Q: What does r²SCAN+rVV10 give for Fm-3m Co2FeAl(111)/Fm-3m Pb(111)?
A: The work of separation is 2.45 J/m^2, the d_min (film–substrate) is 2.60 angstrom and the contact potential difference (CPD) is 0.42 eV.

Task: estimate the r²SCAN+rVV10 result for P2_13 PdGa(110)/I-42d CuInTe2(110) (remark: this method failed a lab check: work of separation).
Answer: work of separation 1.30 J/m^2

Q: What does r²SCAN+rVV10 give for Ni(001) on BaF2(110) (fluorite structure) (remark: this method failed a lab check: a work of adhesion's change between two substrates)?
A: The work of separation is 0.59 J/m^2, the adhesion energy Wad (capped at twice the metal's surface energy) is 0.59 J/m^2 and the equilibrium wetting angle θeq is 143 °.

Q: What does r²SCAN+rVV10 give for F-43m AlAs(110)/P-4m2 AlGaAs2(112) [zincblende (110)], lattice match 2?
A: The work of separation is 1.91 J/m^2, the closest approach of atoms across the junction is 2.44 angstrom and the potential energy step across the interfacial dipole layer is -0.05 eV.

Task: estimate the r²SCAN+rVV10 result for R3m MoS2(0001) on R-3m CaCN2(11-20).
Answer: work of separation 0.38 J/m^2, d_min (film–substrate) 2.93 angstrom and dipole potential step across the interface 0.32 eV

Task: estimate the r²SCAN+rVV10 result for F-43m ZnSe(110)/Pnma Sr3SiO(100).
Answer: work of separation 1.36 J/m^2, d_min (film–substrate) 2.21 angstrom and dipole potential step across the interface 2.31 eV

Q: What does r²SCAN+rVV10 give for F-43m CuBr(110) on F-43m CdS(110)?
A: The work of separation is 0.78 J/m^2, the closest approach of atoms across the junction is 2.20 angstrom and the potential energy step across the interfacial dipole layer is 0.03 eV.

Q: What does r²SCAN+rVV10 give for P2_1/m Nb2Se3(10-1)/P-1 HfZrO4(101) [baddeleyite (-101)] (remark: this method failed a lab check: work of separation)?
A: The work of separation is 0.63 J/m^2.

Task: estimate the r²SCAN+rVV10 result for F-43m GaSb(110)/C2/m SrBi2O4(100).
Answer: work of separation 0.37 J/m^2, d_min (film–substrate) 1.97 angstrom and dipole potential step across the interface 2.04 eV

Q: What does r²SCAN+rVV10 give for I-42m Zr3GeO8(001) on R-3m BaTiF6(10-10)?
A: The work of separation is 1.18 J/m^2, the d_min (film–substrate) is 1.93 angstrom and the dipole potential step across the interface is 0.25 eV.

Q: What does r²SCAN+rVV10 give for P6_3/mmc Ti2AlN(0001)/R-3m AgScO2(0001) (remark: this method failed a lab check: work of separation)?
A: The work of separation is 2.45 J/m^2.

Task: estimate the r²SCAN+rVV10 result for Pt(111) on GeO2(100) (rutile structure) (remark: this method failed a lab check: a work of adhesion's change between two substrates).
Answer: work of separation 0.55 J/m^2, adhesion energy Wad (capped at twice the metal's surface energy) 0.55 J/m^2 and equilibrium wetting angle θeq 137 °

Q: What does r²SCAN+rVV10 give for Pm-3m Pd3Sn(110)/I4_1/amd HfSiO4(101) (remark: this method failed a lab check: work of separation)?
A: The work of separation is 1.37 J/m^2.

Q: What does r²SCAN+rVV10 give for Bi(0001) on Li2O(110) (antifluorite structure) (remark: this method failed a lab check: a work of adhesion's change between two substrates)?
A: The work of separation is 0.34 J/m^2, the adhesion energy Wad (capped at twice the metal's surface energy) is 0.34 J/m^2 and the equilibrium wetting angle θeq is 85 °.

Q: What does r²SCAN+rVV10 give for P4/mmm MnIr(101)/Pm-3m TbHg(111)?
A: The work of separation is 3.14 J/m^2, the d_min (film–substrate) is 2.72 angstrom and the contact potential difference (CPD) is 1.24 eV.

Task: estimate the r²SCAN+rVV10 result for P-3m1 Ni2In3(01-11)/Fm-3m TiN(100).
Answer: work of separation 1.66 J/m^2, d_min (film–substrate) 1.93 angstrom and contact potential difference (CPD) 1.44 eV

Task: estimate the r²SCAN+rVV10 result for F-43m BAs(110)/P-3m1 Pr2O2Se(01-11).
Answer: work of separation 0.55 J/m^2, d_min (film–substrate) 1.42 angstrom and dipole potential step across the interface 0.74 eV

Q: What does r²SCAN+rVV10 give for Pm-3m Ti3AlN(100)/P6/mmm La10Si8O3(10-10)?
A: The work of separation is 1.98 J/m^2, the d_min (film–substrate) is 2.51 angstrom and the contact potential difference (CPD) is 1.09 eV.

Q: What does r²SCAN+rVV10 give for P3121 Se(10-10) on P63/mmc LiNbO2(0001)?
A: The work of separation is 0.67 J/m^2, the d_min (film–substrate) is 2.64 angstrom and the dipole potential step across the interface is 2.87 eV.

Q: What does r²SCAN+rVV10 give for P6_3/mmc Nb4AlC3(0001)/Fd-3m LaNi2(100)?
A: The work of separation is 3.40 J/m^2, the d_min (film–substrate) is 2.30 angstrom and the contact potential difference (CPD) is 0.78 eV.

Q: What does r²SCAN+rVV10 give for I4/mmm Mn2Au(001)/Cmcm TiSi2(010)?
A: The work of separation is 2.90 J/m^2, the d_min (film–substrate) is 2.38 angstrom and the contact potential difference (CPD) is -0.39 eV.

Q: What does r²SCAN+rVV10 give for Nb(110) on Ti2N(111) (anti-rutile structure)?
A: The work of separation is 3.69 J/m^2, the adhesion energy Wad (capped at twice the metal's surface energy) is 3.69 J/m^2, the equilibrium wetting angle θeq is 61 ° and the equilibrium interface separation deq is 2.19 angstrom.

Task: estimate the r²SCAN+rVV10 result for P-1 In4Sn3O12(001)/R-3m KLaTe2(0001).
Answer: work of separation 0.82 J/m^2, d_min (film–substrate) 2.49 angstrom and dipole potential step across the interface 3.22 eV

Task: estimate the r²SCAN+rVV10 result for F-43m GaAs(110)/R3m BaTiO3(11-20).
Answer: work of separation 1.15 J/m^2, d_min (film–substrate) 1.97 angstrom and dipole potential step across the interface 1.70 eV